formula; space group; case; method; remark; average electron effective mass [mₑ]; experimental value
O8Si3Ti; C2/m; on the lattice of GeSi3O8; DFT (LDA); doubtful; 2.14; -
Zr2Si2SO7; Cm; -; SCAN; -; 1.76; -
Li2HgGeO4; C2221; -; MS2; -; 0.39; -
Sc3InGa2N6; C2; -; DFT-PBEsol; -; 0.51; -
Hf2O7Pb3; I4/mmm; -; LAK; -; 0.44; -
10H-SiC; P3m1; +2% uniaxial strain along [1-100]; DFT-r2SCAN; -; 0.47; unstrained SiC (alpha, wurtzite, P63mc): electron mass = 0.6 m_e (300 K)
O5TaV; Pm; at 9 GPa; DFT-r2SCAN; doubtful; 1.54; -
AlCsSeTe; Fmmm; +3% uniaxial strain along [010], other dimensions held; DFT-PBE; doubtful; 0.47; -